First-principles data

crystal  system  method  remark  nearest-neighbor As-Ru distance (charge state +1) [Å]  nearest-neighbor As-Ru distance (charge state 0) [Å]
FeSi-type RuSi  arsenic interstitial defect (As_i)  HSE06  the guest may have taken a host atom's site  2.39  2.39